Simulation summary

PBEsol gives polar orthorhombic (Pca21) ZrO2 with Yb on 12.5% of the cation sites and compensating vacancies on 3.12% of the O sites (stress-free, one quasi-random Zr28Yb4O62 cell, uniform polarization reversal through the tetragonal structure) (remark: not checked against measurements) an energy barrier to polarisation reversal, ΔE$_b$ of 10.0 meV per formula unit, a relative energy of the reversed state (initial state = 0, dopants not redistributed) of 1.0 meV per formula unit and a ½ΔP on switching, c-axis component of 37.1 μC cm⁻².
PBEsol predicts that vacancy-compensated Y-doped Pca2₁ Hf$_{0.5}$Zr$_{0.5}$O$_2$, Y on 6.25% of cation sites and vacancies on 1.56% of O sites ((001)-oriented film at -3% biaxial strain, single Hf$_{15}$Zr$_{15}$Y$_2$O$_{63}$ special quasirandom structure, lowest unconstrained polarization-switching path found for 32 formula units) (remark: not checked against measurements; the path passes a structure below both polar states) has an energy barrier to polarisation reversal, ΔE$_b$ of 24.2 meV per formula unit.
LDA gives wurtzite GaN alloyed with Ca and Hf at 12.5% and 12.5% of the cation sites, respectively (no applied stress, one quasirandom Ga$_{36}$Ca$_6$Hf$_6$N$_{48}$ supercell, lowest-energy route found for polarity inversion of 48 f.u., path unconstrained) (remark: not checked against measurements) an energy barrier to polarisation reversal, ΔE$_b$ of 73.8 meV per formula unit.
PBEsol predicts that polar orthorhombic (Pca21) HfO2 with Zr on 50% of the cation sites, with the dopants filling adjacent cation planes in turn, normal to the polar phase's a axis (stress-free, Hf16Zr16O64 cell, lowest unconstrained path found for polarization reversal in 32 formula units) (remark: not checked against measurements) has an energy barrier to polarisation reversal, ΔE$_b$ of 55.2 meV per formula unit.
r2SCAN predicts that the noncentrosymmetric orthorhombic Pca2₁ polymorph of HfO$_2$ ((011) film, biaxial strain ε = -3%, uniform switching, tetragonal pathway) (remark: not checked against measurements) has an energy barrier to polarisation reversal, ΔE$_b$ of 67.6 meV per formula unit and a ½ΔP on switching, c-axis component of 58.3 μC cm⁻².
PBEsol predicts that polar orthorhombic (Pca21) HfO2 with Bi on 6.25% of the cation sites and compensating vacancies on 1.56% of the O sites (stress-free, one quasi-random Hf30Bi2O63 cell, uniform polarization reversal with the polar and spacer layers swapping roles) (remark: not checked against measurements) has an energy barrier to polarisation reversal, ΔE$_b$ of 81.2 meV per formula unit, a relative energy of the reversed state (initial state = 0, dopants not redistributed) of 26.0 meV per formula unit and a ½ΔP on switching, c-axis component of 49.0 μC cm⁻².
r2SCAN gives Ce-substituted Pca2₁ HfO$_2$, 18.8% of cation sites (stress-free, one Hf$_{26}$Ce$_6$O$_{64}$ SQS, homogeneous ferroelectric reversal, oxygen shifting across the cation planes via the Pbcm phase) (remark: not checked against measurements) an energy barrier to polarisation reversal, ΔE$_b$ of 157.3 meV per formula unit, a relative energy of the reversed state (initial state = 0, dopants not redistributed) of 1.1 meV per formula unit and a ½ΔP on switching, c-axis component of 74.3 μC cm⁻².
r2SCAN gives wurtzite AlN doped with 33.3% Sc on the cation sites, with the dopants aligned in continuous columns along the c axis (Al$_{32}$Sc$_{16}$N$_{48}$ cell relaxed to zero stress, P reversal in 48 f.u., lowest-energy path obtained with no constraints imposed) (remark: not checked against measurements) an energy barrier to polarisation reversal, ΔE$_b$ of 74.6 meV per formula unit.
LDA predicts that the noncentrosymmetric orthorhombic Pca2₁ polymorph of ZrO$_2$ (biaxial strain +2% in the (001) film plane, domain-wall-free switching through Pbcm with oxygen anions penetrating the cation planes) (remark: not checked against measurements) has an energy barrier to polarisation reversal, ΔE$_b$ of 126.2 meV per formula unit and a ½ΔP on switching, c-axis component of 67.5 μC cm⁻².
LDA gives wurtzite AlN containing 8.33 at.% lanthanum relative to total cations ((0001) epitaxial film, biaxial strain of -2%, alloy modelled by one Al$_{44}$La$_4$N$_{48}$ SQS, spatially uniform P reversal passing through hexagonal BN-like layers) (remark: not checked against measurements) an energy barrier to polarisation reversal, ΔE$_b$ of 542.5 meV per formula unit, a relative energy of the reversed state (initial state = 0, dopants not redistributed) of 0.6 meV per formula unit and a ½ΔP on switching, c-axis component of 138.4 μC cm⁻².
r2SCAN predicts that polar orthorhombic (Pca21) Hf0.5Zr0.5O2 with Al on 3.12% of the cation sites and Ta on 3.12% of the cation sites (stress-free, one quasi-random Hf15Zr15AlTaO64 cell, uniform polarization reversal through the tetragonal structure) (remark: not checked against measurements) has an energy barrier to polarisation reversal, ΔE$_b$ of 45.6 meV per formula unit, a relative energy of the reversed state (initial state = 0, dopants not redistributed) of 0.5 meV per formula unit and a ½ΔP on switching, c-axis component of 49.2 μC cm⁻².
r2SCAN predicts that 12.5% Ge-substituted polar orthorhombic ZrO$_2$ (space group Pca21), clustered dopant configuration (Zr$_{28}$Ge$_4$O$_{64}$ cell relaxed to zero stress, P reversal in 32 f.u., lowest-energy path obtained with no constraints imposed) (remark: not checked against measurements) has an energy barrier to polarisation reversal, ΔE$_b$ of 5.4 meV per formula unit.